RbBrF6 (R-3m, rhombohedral) was studied in TM, where its calculated band gap Eg equals 4.11 eV. BaSrTe2 (P4/mmm) was studied in DFT-HSE06, where its calculated band gap Eg equals 2.38 eV. Within DFT-PBEsol, Nb7C3N4 (P-6m2, hexagonal) is found to have an electronic density of states near the Fermi level (within about 0.4 eV) of 0.452 states/eV per atom. The (010) surface of Co2PtNi3 (Amm2) (6.4 Å film) was studied in DFT-HSE06 (remark: doubtful: the run may have ended in a false, metastable or unconverged electronic or spin state), where its magnetic moment per atom equals 1.20 μB per atom. Within DFT-r2SCAN, a Ni-for-Au substitution in HfAuIn (P-6m2, hexagonal) (1 out of 12) (remark: doubtful: the cells may differ in a second way, such as a distortion that only some of them made, so their differences needn't come from the stated change) is found to have an a-axis length of 4.638 angstrom, a c of 3.203 angstrom and a relative change in volume per atom of -0.244 %. Mg substituting for Ti in tetragonal BaTiO3 (P4mm) (25% Mg) was studied in TPSS, where its net spin magnetization integrated over the cell equals 2 Bohr magnetons and its maximum local spin moment equals 0.172 Bohr magnetons. A Na-for-W substitution in W2C (P-31m, trigonal) (1 out of 18) was studied in r²SCAN+SOC, where its electronic density of states near the Fermi level (within about 0.4 eV) equals 0.438 states/eV per atom. beta-USi2(11-20) (P6/mmm, hexagonal) (10.0 Å thick layer) was studied in DFT-PBEsol, where its magnetic moment per atom equals 0.58 μB per atom.